{"formula": "Hf6ScInN2", "sg": "Amm2", "xc": "HSE12", "density of states within about 0.4 eV of the Fermi level [states/eV per atom]": 0.368, "energy of mixing from Hf3InN and Hf3ScN in the Cmcm structure [meV/atom]": 18.20}
{"formula": "LaCoSi3 (lanthanum cobalt silicide)", "sg": "Fmm2, No. 42", "xc": "HISS", "density of states within about 0.4 eV of the Fermi level [states/eV per atom]": 0.245}
{"formula": "Ca-Y-Rh compound CaYRh2", "sg": "Cmmm, No. 65", "xc": "optB88-vdW", "density of states within about 0.4 eV of the Fermi level [states/eV per atom]": 0.425}
{"formula": "Pt2InF8 (platinum indium fluoride)", "sg": "C2/m, No. 12", "xc": "DFT (LDA)", "density of states within about 0.4 eV of the Fermi level [states/eV per atom]": 0.257}